{"formula": "OH-terminated amorphous InGaZnO4 (6.9 OH nm⁻²)", "case": "C atom (in C5HF6O2; bonded to 3 F and C; one of 2 alike) of reacted hexafluoroacetylacetone (enol) (split into C5HF6O2 (on Ga) and H (on O)), adsorbed at an areal density of 0.86/nm²", "xc": "r²SCAN ΔSCF on r²SCAN+rVV10 geometries", "remark": "not checked against measurements; one small patch, and a learned potential made the glass; the surface is metastable, as it has a lower form; other products may be lower; less sure, as electrons probably drifted into a level that the hole pulls down", "ΔBE(C 1s) relative to the C bonded to 3 F and C in gaseous hfacH, average of 2 such atoms [eV]": -1.38, "final-state (screening) part of the C 1s shift (relative to C bonded to 3 F and C in gaseous Hhfac, a mean over 2 such atoms) [eV]": -0.97}
{"formula": "a-SiO2 (4.1 F/nm²)", "case": "C atom (bonded to 2 H, N and C; C-N 1.51 Å, C-C 1.52 Å) of intact adsorbed Hf(NEt2)4, adsorbed at an areal density of 0.69/nm²", "xc": "PBEsol ΔSCF on r²SCAN+rVV10 geometries", "remark": "not checked against measurements; one small patch, and a learned potential made the glass; the surface is metastable, as it has a lower form", "core-level C 1s binding-energy shift (relative to C bonded to 2 H, N and C in gaseous Hf(NEt2)4, a mean over 8 such atoms) [eV]": 1.01}
{"formula": "SiO2 on the polar faces of 4H-SiC", "case": "C atom (bonded to 1 C at 1.69 Å and 3 Si at 1.91 to 1.96 Å; bonded to the added C; 6.4 Å into the 4H-SiC from the interface at the Si face (0001) of 4H-SiC) at C on Si's site (charge 0; 5.8 Å into the 4H-SiC from the interface at the Si face (0001) of 4H-SiC) in a stack", "xc": "HSE06 ΔSCF", "remark": "atoms' shifts narrowly missed their lab check; one small model of the interface", "ΔE_B(C 1s) relative to the mean E_B inside the 4H-SiC without the defect [eV]": 0.66}
{"formula": "hydroxyl-terminated monoclinic HfO2 (-111) (terminal OH: 2.3 nm⁻², bridging OH: 2.3 nm⁻², H2O: 2.3 nm⁻²)", "case": "C atom (in C6H18N3Zr; bonded to 3 H and N; one of 6 alike) of the adsorbed product of the step O-H* + Zr(NMe2)4 → O-Zr(NMe2)3* + HNMe2, adsorbed at an areal density of 0.76/nm²", "xc": "PBEsol ΔSCF on r²SCAN+rVV10 geometries", "remark": "not checked against measurements; the product may have lower forms", "C 1s chemical shift relative to C bonded to 3 H and N in gaseous tetrakis(dimethylamido)zirconium, averaged over 8 such atoms [eV]": -0.44}
{"formula": "clean Mo(110)", "case": "C atom (in CH3O; bonded to 3 H and O) of reacted Si(nPr)(OMe)3 (split into C5H13O2Si (on Mo) and CH3O (on Mo)), adsorbed at an areal density of 0.65/nm²", "xc": "r²SCAN ΔSCF on r²SCAN+rVV10 geometries", "remark": "not checked against measurements; other products may be lower", "core-level C 1s binding-energy shift (relative to C bonded to 3 H and O in gaseous Si(nPr)(OMe)3, a mean over 3 such atoms, after adding the adsorbate-free surface's work function) [eV]": -1.35, "initial-state part of the C 1s shift (relative to C bonded to 3 H and O in gaseous Si(nPr)(OMe)3, a mean over 3 such atoms, after adding the adsorbate-free surface's work function) [eV]": 1.24, "final-state (screening) part of the C 1s shift (relative to C bonded to 3 H and O in gaseous Si(nPr)(OMe)3, a mean over 3 such atoms, after adding the adsorbate-free surface's work function) [eV]": -2.59}
{"formula": "clean W(110)", "case": "C atom (in C8H10O2Ru; bonded to O and Ru, and to 3 W of the surface; one of 2 alike) of the adsorbed product of the step Ru(dmbd)(CO)3 → Ru(dmbd)(CO)2* + CO* (dmbd = 2,3-dimethylbutadiene), adsorbed at an areal density of 0.88/nm²", "xc": "r²SCAN ΔSCF on r²SCAN+rVV10 geometries", "remark": "not checked against measurements; the product may have lower forms", "shift in carbon 1s binding energy, after adding the work function of the surface without adsorbates, from that of carbon bonded to oxygen and ruthenium in Ru(dmbd)(CO)3 vapor [eV]": -3.73, "initial-state part of the C 1s shift (relative to C bonded to O and Ru in gaseous Ru(dmbd)(CO)3, after adding the adsorbate-free surface's work function) [eV]": -0.23, "final-state (screening) part of the C 1s shift (relative to C bonded to O and Ru in gaseous Ru(dmbd)(CO)3, after adding the adsorbate-free surface's work function) [eV]": -3.50}
{"formula": "hydroxylated wurtzite ZnO(0001), with 5.6 bridging OH per nm²", "case": "C atom (bonded to 3 H and N; one of 2 alike) of intact adsorbed HNMe2, coverage 0.92 per nm²", "xc": "HSE06 ΔSCF on r²SCAN+rVV10 geometries", "remark": "not checked against measurements; the slab has an unscreened polarization field; a bond of the surface opens", "C 1s BE shift from C bonded to 3 H and N in gas-phase Me2NH [eV]": -1.56}
{"formula": "clean Pd(111)", "case": "C atom (in CH3; bonded to 3 H, and to Pd of the surface; one of 2 alike) of reacted InMe3 (split into CH3In (on Pd) and 2 × CH3 (on Pd)), adsorbed at an areal density of 0.95/nm²", "xc": "r²SCAN ΔSCF on r²SCAN+rVV10 geometries", "remark": "not checked against measurements; other products may be lower", "work-function-corrected C 1s BE shift (adsorbate-free surface Φ added) relative to C coordinated to 3 H and one In in trimethylindium (TMI) vapor [eV]": -1.18, "initial-state part of the C 1s shift (relative to C bonded to 3 H and In in gaseous InMe3, after adding the adsorbate-free surface's work function) [eV]": 1.69, "final-state (screening) part of the C 1s shift (relative to C bonded to 3 H and In in gaseous InMe3, after adding the adsorbate-free surface's work function) [eV]": -2.87}
{"formula": "bare Si(100), with buckled dimers (p(2×2))", "case": "C atom (in C4H10N; bonded to 3 H and C; one of 2 alike) of reacted SiH2(NEt2)2 (split into C4H12NSi (on Si) and C4H10N (on Si)), coverage 0.42 per nm²", "xc": "PBEsol ΔSCF on r²SCAN+rVV10 geometries", "remark": "not checked against measurements; other products may be lower", "C 1s core-level shift (CLS) relative to C bonded to 3 H and C in gas-phase SiH2(NEt2)2 [eV]": -0.76}
{"formula": "clean Pt(111)", "case": "C atom (in C12H9Co2O6; bonded to O and Co; one of 2 alike) of reacted dicobalt hexacarbonyl tert-butylacetylene (split into C12H9Co2O6 (on Pt) and H (on Pt)), adsorbed at an areal density of 0.94/nm²", "xc": "RPBE ΔSCF on r²SCAN+rVV10 geometries", "remark": "not checked against measurements; other products may be lower", "core-level C 1s binding-energy shift (relative to C bonded to O and Co in gaseous CCTBA, a mean over 6 such atoms, after adding the adsorbate-free surface's work function) [eV]": -1.55}
{"formula": "bare anatase TiO2(101)", "case": "C atom (bonded to 3 H and Si; one of 3 alike) of intact adsorbed SiMe3(NMe2), coverage 0.86 per nm²", "xc": "r²SCAN ΔSCF on r²SCAN+rVV10 geometries", "remark": "not checked against measurements", "binding-energy offset of the C 1s XPS peak from that of C bonded to 3 H and one Si in gas-phase N-(trimethylsilyl)dimethylamine [eV]": 0.15, "initial-state C 1s binding-energy shift vs. C bound to 3 H and Si in gas-phase (dimethylamino)trimethylsilane (DMATMS) [eV]": 1.09, "relaxation contribution to the C 1s XPS chemical shift (referenced to C with 3 H and one Si as bonded neighbors in TMSDMA vapor) [eV]": -0.94}
{"formula": "bare β-Si3N4(0001)", "case": "C atom (bonded to 2 H and C, and to Si of the surface) of intact adsorbed GaEt3, coverage 0.67 per nm²", "xc": "PBEsol ΔSCF on r²SCAN+rVV10 geometries", "remark": "not checked against measurements; the surface is metastable, as it has a lower form; partly dissociated, with a bond stretched by over 18%; at best metastable, as a reacted form is lower", "core-level binding-energy shift of C 1s with respect to C bonded to 2 H, C and Ga in GaEt3 vapor [eV]": 0.55}
{"formula": "bare bixbyite In2O3(111)", "case": "C atom (bonded to 3 H and O) of intact adsorbed MeOH, coverage 0.56 per nm²", "xc": "r²SCAN ΔSCF on r²SCAN+rVV10 geometries", "remark": "not checked against measurements", "C 1s XPS chemical shift from C bound to 3 H and one O in gaseous methanol [eV]": -0.52, "initial-state part of the C 1s shift (relative to C bonded to 3 H and O in gaseous MeOH) [eV]": 0.86, "final-state (screening) part of the C 1s shift (relative to C bonded to 3 H and O in gaseous MeOH) [eV]": -1.38}
{"formula": "AlN(10-10) with one NH2 on each surface Al atom and one H on each surface N atom", "case": "C atom (in C4H13N2Si; bonded to 3 H and N; one of 4 alike) of the adsorbed product of the step N-H* + SiH(NMe2)3 → N-SiH(NMe2)2* + HNMe2, adsorbed at an areal density of 1.08/nm²", "xc": "PBEsol ΔSCF on r²SCAN+rVV10 geometries", "remark": "not checked against measurements; the product may have lower forms", "E_B(C 1s) − E_B(C 1s, C bonded to 3 H and N in gas-phase SiH(NMe2)3) [eV]": -1.05}
{"formula": "unpassivated germanium (100) in the p(2×2) tilted-dimer structure", "case": "C atom (bonded to O and 2 Co) of intact adsorbed dicobalt hexacarbonyl tert-butylacetylene, adsorbed at an areal density of 0.78/nm²", "xc": "r²SCAN ΔSCF on r²SCAN+rVV10 geometries", "remark": "not checked against measurements; partly dissociated, with a bond stretched by over 18%; less sure, as electrons probably drifted into a level that the hole pulls down", "core-level C 1s binding-energy shift (relative to C bonded to O and Co in gaseous CCTBA, a mean over 6 such atoms) [eV]": -1.86, "final-state (screening) part of the C 1s shift (relative to C bonded to O and Co in gaseous CCTBA, a mean over 6 such atoms) [eV]": -1.95}
{"formula": "pristine β-Ga2O3(010)", "case": "C atom (in C2H6Ga; bonded to 3 H and Ga; C-Ga 1.97 Å) of reacted GaMe3 (split into C2H6Ga (on O) and CH3 (on Ga)), adsorbed at an areal density of 0.73/nm²", "xc": "PBEsol ΔSCF on r²SCAN+rVV10 geometries", "remark": "not checked against measurements; the surface is metastable, as it has a lower form; other products may be lower", "C 1s binding energy shift with respect to C bound to 3 H and one Ga in gaseous trimethylgallium [eV]": 0.27}
{"formula": "gaseous (tert-butyl)phosphine (PH2(tBu))", "case": "C atom (bonded to 3 C and P), in the isolated-molecule limit", "xc": "all-electron r²SCAN ΔSCF on r²SCAN+rVV10 geometries", "C 1s binding energy shift relative to C bonded to 4 H in gas-phase CH4 [eV]": -0.10}
{"formula": "fully NH-covered TiN(111), with NH on the N sites that continue the bulk lattice", "case": "C atom (in CH3O3S, which has no bond to the surface; bonded to 3 H and S) of reacted MeSO3H (split into CH3O3S (with no bond to the surface) and H (on N)), adsorbed at an areal density of 1.08/nm²", "xc": "r²SCAN ΔSCF on r²SCAN+rVV10 geometries", "remark": "not checked against measurements; an idealized termination; other products may be lower; the hole is probably overscreened in this small cell; a charge-transfer final state, so the main line may lie higher", "core-level C 1s binding-energy shift (relative to C bonded to 3 H and S in gaseous MeSO3H, after adding the adsorbate-free surface's work function) [eV]": -3.44, "final-state (screening) part of the C 1s shift (relative to C bonded to 3 H and S in gaseous MeSO3H, after adding the adsorbate-free surface's work function) [eV]": -0.87}
{"formula": "clean Ru(0001)", "case": "C atom (bonded to H, N and 2 C; C-N 1.48 Å, C-C 1.52 to 1.53 Å) of intact adsorbed SiH3(NiPr2), adsorbed at an areal density of 0.99/nm²", "xc": "RPBE ΔSCF on r²SCAN+rVV10 geometries", "remark": "not checked against measurements; at best metastable, as a reacted form is lower", "core-level C 1s binding-energy shift (relative to C bonded to H, N and 2 C in gaseous SiH3(NiPr2), 1.47, 1.53 and 1.53 Å from its heavy neighbours, after adding the adsorbate-free surface's work function) [eV]": -1.08}
{"formula": "4H-silicon carbide", "case": "Si_C-O_i, 4H polytype, charge 0, on the C site with 4 Si at 1.89 Å, atom: C with 4 Si at 1.80 to 1.95 Å and 1 O at 2.30 Å, 2.3 Å from the defect", "xc": "r²SCAN ΔSCF", "remark": "such values missed their lab check", "C 1s XPS chemical shift vs. the equivalent site in the defect-free crystal [eV]": -0.47, "C 1s binding energy minus its site-averaged value in the defect-free lattice [eV]": -0.50, "C 1s initial-state CLS vs. the equivalent site in defect-free bulk [eV]": -0.45, "screening contribution to the C 1s binding-energy shift with respect to the corresponding site in the pristine crystal [eV]": -0.02}
{"formula": "bare Co(0001)", "case": "C atom (bonded to H and 2 N; C-N 1.32 to 1.34 Å) of intact adsorbed 1,2,4-triazole, coverage 1.19 per nm²", "xc": "PBEsol ΔSCF on r²SCAN+rVV10 geometries", "remark": "not checked against measurements; a charge-transfer final state, so the main line may lie higher", "core-level C 1s binding-energy shift (relative to C bonded to H and 2 N in gaseous triazole, 1.32 and 1.34 Å from its heavy neighbours, after adding the adsorbate-free surface's work function) [eV]": -1.38}
{"formula": "clean Cu(111)", "case": "C atom (bonded to 3 H and In; one of 2 alike) of intact adsorbed (3-dimethylaminopropyl)dimethylindium, adsorbed at an areal density of 1.14/nm²", "xc": "PBEsol ΔSCF on r²SCAN+rVV10 geometries", "remark": "not checked against measurements; partly dissociated, with a bond stretched by over 18%; at best metastable, as a reacted form is lower", "core-level C 1s binding-energy shift (relative to C bonded to 3 H and In in gaseous InMe2(dmp), after adding the adsorbate-free surface's work function) [eV]": -1.12}
{"formula": "bare In0.5Ga0.5As(110)", "case": "C atom (bonded to 3 H and C) of intact adsorbed EtSH, coverage 0.69 per nm²", "xc": "HSE06 ΔSCF on r²SCAN+rVV10 geometries", "remark": "not checked against measurements; the alloy is an ordered stand-in", "C 1s core-electron binding energy shift (ΔCEBE) from C bonded to 3 H and C in an isolated EtSH molecule [eV]": -0.71}
{"formula": "bare monoclinic ZrO2(-111)", "case": "C atom (bonded to N and 2 C; one of 2 alike) of intact adsorbed benzotriazole, coverage 0.75 per nm²", "xc": "HSE06 ΔSCF on r²SCAN+rVV10 geometries", "remark": "not checked against measurements", "core-level C 1s binding-energy shift (relative to C bonded to N and 2 C in gaseous benzotriazole, a mean over 2 such atoms) [eV]": 0.32}
{"formula": "pristine (0001) facet of α-phase Al2O3", "case": "C atom (bonded to 2 H and 2 F) of intact adsorbed CH2F2, adsorbed at an areal density of 0.73/nm²", "xc": "PBEsol ΔSCF on r²SCAN+rVV10 geometries", "remark": "not checked against measurements; less sure, as electrons probably drifted into a level that the hole pulls down", "C 1s core-level shift relative to C bonded to 2 H and 2 F in gas-phase CH2F2 [eV]": -0.82}
{"formula": "adsorbate-free cubic-phase TaN(100) with structural distortion", "case": "C atom (bonded to 2 H, N and C; one of 4 alike) of intact adsorbed SiH2(NEt2)2, adsorbed at an areal density of 0.65/nm²", "xc": "RPBE ΔSCF on r²SCAN+rVV10 geometries", "remark": "not checked against measurements; the thin slab distorts; the surface is metastable, as it has a lower form; the slab is probably too thin, so it may be 0.4 eV off; the hole is probably overscreened in this small cell", "core-level C 1s binding-energy shift (relative to C bonded to 2 H, N and C in gaseous SiH2(NEt2)2, after adding the adsorbate-free surface's work function) [eV]": -1.15}
{"formula": "bare C54-TiSi2(001)", "case": "C atom (in C6H18N3Ti; bonded to 3 H and N; 5.1 Å above the adsorbate-free surface's top heavy atom; one of 5 alike) of reacted TiCp(NMe2)3 (split into C6H18N3Ti (on Si and Ti) and C5H5 (on Ti)), coverage 0.64 per nm²", "xc": "PBEsol ΔSCF on r²SCAN+rVV10 geometries", "remark": "not checked against measurements; the thin slab distorts; the surface is metastable, as it has a lower form; other products may be lower; the hole is probably overscreened in this small cell; a charge-transfer final state, so the main line may lie higher", "core-level C 1s binding-energy shift (relative to C bonded to 3 H and N in gaseous TiCp(NMe2)3, after adding the adsorbate-free surface's work function) [eV]": -0.87}